First-principles data

Calculations on polar orthorhombic (Pca21) Hf0.25Zr0.75O2 with Ce on 3.12% of the cation sites (stress-free, one quasi-random Zr24Hf7CeO64 cell, uniform polarization reversal with oxygen crossing the cation planes, through Pbcm) with PBEsol (remark: the same calculation in r2SCAN+rVV10 missed its lab check; real films switch at far lower fields) yield an ideal coercive field from the steepest point of the switching energy profile, forward of 14.8 MV/cm and an Ec,int from the path's maximum slope, backward direction of 14.8 MV/cm.
With LDA, we obtain for o-Hf0.75Zr0.25O2 (Pca2₁, polar) with 1.56% of O sites vacant and uncompensated (0 GPa, one Hf24Zr8O63 quasirandom supercell, spatially uniform +P to −P switching, cross-plane oxygen motion through Pbcm) (remark: the same calculation in r2SCAN+rVV10 missed its lab check; real films switch at far lower fields) an ideal coercive field from the steepest point of the switching energy profile, forward of 17.5 MV/cm and an Ec,int from the path's maximum slope, backward direction of 17.6 MV/cm.
With PBEsol, we obtain for the polar Pca2₁ phase of Hf0.5Zr0.5O2 with 6.25 cat.% Ni and compensating vacancies on 3.12% of O sites (0 GPa, one Hf15Zr15Ni2O62 quasirandom supercell, spatially uniform +P to −P switching, cross-plane oxygen motion through Pbcm) (remark: the same calculation in r2SCAN+rVV10 missed its lab check; real films switch at far lower fields) an ideal coercive field from the steepest point of the switching energy profile, forward of 26.3 MV/cm and an Ec,int from the path's maximum slope, backward direction of 16.9 MV/cm.
With LDA, we obtain for the polar Pca2₁ phase of Hf0.5Zr0.5O2 with 6.25 cat.% Gd and compensating vacancies on 1.56% of O sites (uniform switching through the tetragonal structure, (111) film, ε_biax = -1%, one quasirandom Hf15Zr15Gd2O63 cell) (remark: the same calculation in r2SCAN+rVV10 missed its lab check; the tetragonal structure is distorted; real films switch at far lower fields) an ideal coercive field from the steepest point of the switching energy profile, forward of 8.4 MV/cm and an Ec,int from the path's maximum slope, backward direction of 7.8 MV/cm.
Calculations on cation-codoped polar orthorhombic ZrO2 containing Y (6.25% of cation sites) and Nb (6.25% of cation sites) (zero stress, single Zr28Y2Nb2O64 SQS, homogeneous polarization switching via the tetragonal phase) with r2SCAN+rVV10 (remark: this method missed its lab check; probably an upper bound; real films switch at far lower fields) yield an ideal coercive field from the steepest point of the switching energy profile, forward of 8.6 MV/cm and an Ec,int from the path's maximum slope, backward direction of 8.8 MV/cm.
With PBEsol, we obtain for the polar Pca2₁ phase of Hf0.5Zr0.5O2 with 18.8 cat.% Bi and compensating vacancies on 4.69% of O sites (0 GPa, one Hf13Zr13Bi6O61 quasirandom supercell, spatially uniform +P to −P switching, cross-plane oxygen motion through Pbcm) (remark: the same calculation in r2SCAN+rVV10 missed its lab check; real films switch at far lower fields) an ideal coercive field from the steepest point of the switching energy profile, forward of 18.2 MV/cm and an Ec,int from the path's maximum slope, backward direction of 15.3 MV/cm.
Calculations on cation-codoped polar orthorhombic ZrO2 containing Lu (12.5% of cation sites) and Nb (12.5% of cation sites) (0 GPa, one Zr24Lu4Nb4O64 quasirandom supercell, spatially uniform +P to −P switching, cross-plane oxygen motion through Pbcm) with PBEsol (remark: the same calculation in r2SCAN+rVV10 missed its lab check; real films switch at far lower fields) yield an ideal coercive field from the steepest point of the switching energy profile, forward of 14.6 MV/cm and an Ec,int from the path's maximum slope, backward direction of 15.2 MV/cm.
With r2SCAN+rVV10, we obtain for the polar Pca2₁ phase of HfO2 with 6.25 cat.% Mg and compensating vacancies on 3.12% of O sites (stress-free, one SQS (Hf30Mg2O62), homogeneous switching, polar layers become spacers and spacers become polar) (remark: this method missed its lab check; another path to the same state is lower; real films switch at far lower fields) an ideal coercive field from the steepest point of the switching energy profile, forward of 19.8 MV/cm and an Ec,int from the path's maximum slope, backward direction of 17.1 MV/cm.
Calculations on tellurium-doped Hf0.5Zr0.5O2 in the polar Pca2_1 phase, Te on 12.5% of cation sites (zero stress, single Hf14Zr14Te4O64 SQS, homogeneous polarization switching via the tetragonal phase) with PBEsol (remark: the same calculation in r2SCAN+rVV10 missed its lab check; the tetragonal structure is distorted; real films switch at far lower fields) yield an ideal coercive field from the steepest point of the switching energy profile, forward of 24.2 MV/cm and an Ec,int from the path's maximum slope, backward direction of 28.9 MV/cm.
Calculations on polar orthorhombic (Pca21) Hf0.5Zr0.5O2 with Ce on 3.12% of the cation sites (stress-free, one quasi-random Zr16Hf15CeO64 cell, uniform polarization reversal with the polar and spacer layers swapping roles) with r2SCAN (remark: the same calculation in r2SCAN+rVV10 missed its lab check; another path to the same state is lower; real films switch at far lower fields) yield an ideal coercive field from the steepest point of the switching energy profile, forward of 13.2 MV/cm and an Ec,int from the path's maximum slope, backward direction of 12.9 MV/cm.
Calculations on polar orthorhombic (Pca21) ZrO2 with Ta on 12.5% of the cation sites and compensating vacancies on 3.12% of the cation sites (stress-free, one quasi-random Zr27Ta4O64 cell, uniform polarization reversal with the polar and spacer layers swapping roles) with PBEsol (remark: the same calculation in r2SCAN+rVV10 missed its lab check; real films switch at far lower fields) yield an ideal coercive field from the steepest point of the switching energy profile, forward of 7.4 MV/cm and an Ec,int from the path's maximum slope, backward direction of 8.3 MV/cm.
Calculations on In-doped wurtzite Al0.67Sc0.33N with In on 12.5% of cation sites (zero pressure, single Al26Sc16In6N48 SQS realization, uniform (no nucleation or domain walls) switching through the layered hexagonal structure) with r2SCAN (remark: the same calculation in r2SCAN+rVV10 missed its lab check; real films switch at far lower fields) yield an ideal coercive field from the steepest point of the switching energy profile, forward of 15.5 MV/cm and an Ec,int from the path's maximum slope, backward direction of 15.4 MV/cm.
Calculations on B-doped wurtzite Ga0.75Sc0.25N with B on 4.17% of cation sites (zero pressure, single Ga34Sc12B2N48 SQS realization, uniform (no nucleation or domain walls) switching through the layered hexagonal structure) with r2SCAN (remark: the same calculation in r2SCAN+rVV10 missed its lab check; real films switch at far lower fields) yield an ideal coercive field from the steepest point of the switching energy profile, forward of 22.8 MV/cm and an Ec,int from the path's maximum slope, backward direction of 23.0 MV/cm.
Calculations on wurtzite Zn0.67Mg0.33O with Y on 4.17% of the cation sites and compensating vacancies on 2.08% of the cation sites (stress-free, one quasi-random Zn29Mg16Y2O48 cell, uniform polarization reversal through the layered hexagonal structure) with LDA (remark: the same calculation in r2SCAN+rVV10 missed its lab check; real films switch at far lower fields) yield an ideal coercive field from the steepest point of the switching energy profile, forward of 8.8 MV/cm and an Ec,int from the path's maximum slope, backward direction of 7.6 MV/cm.
With LDA, we obtain for wurtzite GaN with titanium substituted on 18.8% of cation sites and a compensating cation-vacancy concentration of 6.25% of cation sites (zero pressure, single Ga36Ti9N48 SQS realization, uniform (no nucleation or domain walls) switching through the layered hexagonal structure) (remark: the same calculation in r2SCAN+rVV10 missed its lab check; real films switch at far lower fields) an ideal coercive field from the steepest point of the switching energy profile, forward of 27.9 MV/cm and an Ec,int from the path's maximum slope, backward direction of 16.9 MV/cm.
With LDA, we obtain for the polar Pca2₁ phase of ZrO2 with 12.5 cat.% Sb and compensating vacancies on 3.12% of O sites (stress-free, one SQS (Zr28Sb4O62), homogeneous switching, polar layers become spacers and spacers become polar) (remark: the same calculation in r2SCAN+rVV10 missed its lab check; real films switch at far lower fields) an ideal coercive field from the steepest point of the switching energy profile, forward of 7.7 MV/cm and an Ec,int from the path's maximum slope, backward direction of 5.7 MV/cm.
Calculations on polar orthorhombic (Pca21) HfO2 with Ce on 18.8% of the cation sites (stress-free, one quasi-random Hf26Ce6O64 cell, uniform polarization reversal with oxygen crossing the cation planes, through Pbcm) with LDA (remark: the same calculation in r2SCAN+rVV10 missed its lab check; real films switch at far lower fields) yield an ideal coercive field from the steepest point of the switching energy profile, forward of 16.3 MV/cm and an Ec,int from the path's maximum slope, backward direction of 15.4 MV/cm.
Calculations on Ga-doped wurtzite Al0.67Sc0.33N with Ga on 8.33% of cation sites (ε = -1% (biaxial), (0001) film, Al28Sc16Ga4N48 SQS supercell, collective wurtzite-to-wurtzite inversion via the layered-hexagonal geometry) with PBEsol (remark: the same calculation in r2SCAN+rVV10 missed its lab check; real films switch at far lower fields) yield an ideal coercive field from the steepest point of the switching energy profile, forward of 23.9 MV/cm and an Ec,int from the path's maximum slope, backward direction of 24.1 MV/cm.
Calculations on the polar Pca2₁ phase of ZrO2 with 6.25 cat.% Gd and compensating vacancies on 1.56% of O sites (ε = -2% (biaxial), (001) film, Zr30Gd2O63 SQS supercell, uniform P reversal, spacer and polar layers trading places) with r2SCAN (remark: the same calculation in r2SCAN+rVV10 missed its lab check; real films switch at far lower fields) yield an ideal coercive field from the steepest point of the switching energy profile, forward of 6.3 MV/cm and an Ec,int from the path's maximum slope, backward direction of 4.6 MV/cm.
With PBEsol, we obtain for polar orthorhombic ZrO2 containing Si on 3.12% of cation sites and uncompensated V_O on 3.12% of O sites (stress-free, one SQS (Zr31SiO62), homogeneous switching, polar layers become spacers and spacers become polar) (remark: the same calculation in r2SCAN+rVV10 missed its lab check; real films switch at far lower fields) an ideal coercive field from the steepest point of the switching energy profile, forward of 10.6 MV/cm and an Ec,int from the path's maximum slope, backward direction of 4.9 MV/cm.
Calculations on cation-codoped polar orthorhombic Hf0.5Zr0.5O2 containing Ga (3.12% of cation sites) and Ta (3.12% of cation sites) (0 GPa, one Hf15Zr15GaTaO64 quasirandom supercell, spatially uniform +P to −P switching, cross-plane oxygen motion through Pbcm) with LDA (remark: the same calculation in r2SCAN+rVV10 missed its lab check; real films switch at far lower fields) yield an ideal coercive field from the steepest point of the switching energy profile, forward of 14.9 MV/cm and an Ec,int from the path's maximum slope, backward direction of 14.6 MV/cm.
With r2SCAN, we obtain for gadolinium- and silicon-doped Pca2_1 HfO2 with the two dopants on 6.25% and 3.12% of the cation sites respectively and 1.56% of the O sites vacant for charge compensation (zero stress, single Hf29Gd2SiO63 SQS, homogeneous polarization switching via the tetragonal phase) (remark: the same calculation in r2SCAN+rVV10 missed its lab check; real films switch at far lower fields) an ideal coercive field from the steepest point of the switching energy profile, forward of 10.5 MV/cm and an Ec,int from the path's maximum slope, backward direction of 8.2 MV/cm.
Calculations on wurtzite ZnO co-doped with Na (4.17% of cation sites) and Sc (4.17% of cation sites) (zero pressure, single Zn44Na2Sc2O48 SQS realization, uniform (no nucleation or domain walls) switching through the layered hexagonal structure) with r2SCAN+rVV10 (remark: this method missed its lab check; real films switch at far lower fields) yield an ideal coercive field from the steepest point of the switching energy profile, forward of 13.2 MV/cm and an Ec,int from the path's maximum slope, backward direction of 12.5 MV/cm.
With LDA, we obtain for o-ZrO2 (Pca2₁, polar) with 6.25% of O sites vacant and uncompensated (zero stress, Zr32O60 supercell, homogeneous polarization switching via the tetragonal phase) (remark: the same calculation in r2SCAN+rVV10 missed its lab check; probably an upper bound; real films switch at far lower fields) an ideal coercive field from the steepest point of the switching energy profile, forward of 11.9 MV/cm and an Ec,int from the path's maximum slope, backward direction of 11.9 MV/cm.